Computed values

Calculations on the mean line of the regular Ga atoms inside the GaN in a stack of HfO₂/GaN(0001) stack with PBEsol ΔSCF on HSE06 geometries (remark: one small model of the interface) yield a Ga 2p binding-energy shift from gaseous GaCl₃, with the solid referenced to the VBM of GaN and the gas to the vacuum level of -10.23 eV.